Formula & System & Functional & Remark & Ru 3d5/2 binding energy (referenced to the Fermi level, calibrated to one measured line) [eV] & Ru 3d5/2 core-level shift with respect to the substrate line [eV] \\
\hline
Ru(0001)-(2×2) with 0.25 ML of O in hcp sites & surface Ru atom (bonded to 9 Ru, and to F of the adsorbate; 1.2 Å below the adsorbate-free surface's top heavy atom) beside intact adsorbed CH3F, surface coverage 0.99 nm⁻² & RPBE ΔSCF on r2SCAN+rVV10 geometries & its lab check passed, but had no case like this & 279.62 & -0.37 \\